DFT results

DFT-r2SCAN gives tetragonal Gd4Cu2O (space group I4/mmm) an absolute value of the nuclear quadrupole coupling constant of oxygen of 1.88 MHz and a highest NQR transition frequency for O of 0.565 MHz.
r2SCAN+rVV10 gives monoclinic KLaGeSe4 (space group P2_1) an absolute value of the nuclear quadrupole coupling constant of lanthanum of 33.8 MHz, a highest NQR transition frequency for La of 7.09 MHz, a V_zz(Ge) of -2.27 ×10²¹ V/m², a germanium electric field gradient (EFG) asymmetry parameter of 0.61, an absolute value of the nuclear quadrupole coupling constant of germanium of 10.8 MHz and a highest NQR transition frequency for Ge of 1.74 MHz.
DFT-r2SCAN predicts that orthorhombic CoB (space group Cmcm) has an absolute value of the nuclear quadrupole coupling constant of boron of 0.172 MHz and a highest NQR transition frequency for B of 0.099 MHz.
r2SCAN+rVV10 predicts that trigonal NaSrTmCl6 (space group P-31c) has an absolute value of the nuclear quadrupole coupling constant of strontium of 23.0 MHz, a highest NQR transition frequency for Sr of 3.84 MHz, a V_zz(Cl) of -4.43 ×10²¹ V/m², a chlorine electric field gradient (EFG) asymmetry parameter of 0.71, an absolute value of the nuclear quadrupole coupling constant of chlorine of 8.76 MHz and a highest NQR transition frequency for Cl of 4.73 MHz.